Computed values

Compound, System, Method, Remark, Transition level above valence band of 4H-SiC (0/-1) [eV]
"C dangling bond (backed by three Si, a C adatom over a second-layer C) near the interface of SiO2 on the polar faces of 4H-SiC", "0.4 Å into the amorphous SiO2 from interface 1, the Si face, (0001), of 4H-SiC against SiO2", HISS, one site in one model; one charge is only metastable; the same calculation in HSE06 missed its lab check, 3.79